an N vacancy near the interface of SiO2 on the polar faces of GaN, 1.3 Å into the GaN from interface 1, the Ga face, (0001), of GaN against SiO2, at a site bonded to 4 Ga; HSE06 (remark: one site in one model; the defect moves or rebonds away from this site; this method missed its lab check); isotropic Ga-69 hyperfine coupling of the atom with the most spin (charge state +2): 4463.6 MHz
O vacancy with added H and F near the a-HfO<sub>2</sub>/a-InGa<sub>3</sub>Zn<sub>2</sub>O<sub>8</sub> interface, z = 0.7 Å into amorphous InGa<sub>3</sub>Zn<sub>2</sub>O<sub>8</sub>, with z = 0 at interface 1; HSE06 (remark: one site in one model; the passivant doesn't stay bonded at the defect; this method missed its lab check); isotropic Ga-69 hyperfine coupling of the atom with the most spin (charge state +1): 1223.8 MHz
V_O + H near the interface of a-Al<sub>2</sub>O<sub>3</sub> on a-InGa<sub>3</sub>Zn<sub>2</sub>O<sub>8</sub>, z = 0.3 Å into amorphous InGa<sub>3</sub>Zn<sub>2</sub>O<sub>8</sub>, with z = 0 at interface 1; HSE06 (remark: one site in one model; the passivant doesn't stay bonded at the defect; its depth differs with its charge; this method missed its lab check); isotropic Ga-69 hyperfine coupling of the atom with the most spin (charge state +2): 886.2 MHz
nitrogen vacancy near the interface of (0001)-oriented GaN with Al<sub>2</sub>O<sub>3</sub>, interface 2: N-polar GaN(000-1) against Al<sub>2</sub>O<sub>3</sub>, site 3.5 Å into GaN with 4 Ga neighbours; HSE06 (remark: one site in one model; this method missed its lab check); isotropic Ga-69 hyperfine coupling of the atom with the most spin (charge state 0): 777.7 MHz